DFT results

At the DFT-PBE level, the (100) face of PtCu₂ (I4/mmm) (6.9 Å thick) shows a work function φ of 4.57 eV. According to PBE+rVV10L, the (101̄0) face of AlCu (R3̄m) (4.8 Å thick) has a work function φ of 4.47 eV. According to PET-MAD-S 1.6 (machine-learned potential), In₅PAs₄ (I4̄m2) has a C44 of 34.00 GPa, a Poisson's ratio (Voigt–Reuss–Hill average) of 0.311, a H_V (empirical estimate) of 3.747 GPa, a speed of sound (longitudinal, polycrystalline) of 4.092 km s⁻¹, an aggregate shear-wave velocity V_S of 2.145 km s⁻¹ and an elastic-constant Debye temperature T_D of 235.6 K. According to DFT-PBE, the (100) face of Te₈S (C2) (11.0 Å thick) (remark: doubtful: the k-points may have missed a band edge, or a crossing of bands) has a calculated min. direct gap of 0.911 eV. According to DFT-PBEsol, rock-salt SnTe (Fm-3m) has a speed of sound (longitudinal, polycrystalline) of 3.711 km s⁻¹, an aggregate shear-wave velocity V_S of 2.192 km s⁻¹ and an elastic-constant Debye temperature T_D of 230.4 K. Measurements on it find a longitudinal speed of sound of 3005 m/s, a transverse speed of sound of 1838 m/s and a Debye temperature of 130 K (calorimetric, thermodynamic Debye temperature). At the DFT-PBE level, the (101̄0) face of TaAl (R3̄m) (5.9 Å thick) shows an electronic density of states near the Fermi level (within about 0.2 eV) of 0.897 states/eV per atom. At the DFT (LDA) level, CaMgO4 (P21/c) (remark: doubtful: it includes the strain energy of another functional's geometry) shows a formation energy from the elements of -2.13 eV per atom. According to PBE+D4, a nanosheet of delta-GaSe (1L) has a VBM depth below vacuum of 5.90 eV. Experimentally, GaSe (phase not stated) has an ionisation energy of 5.4 eV.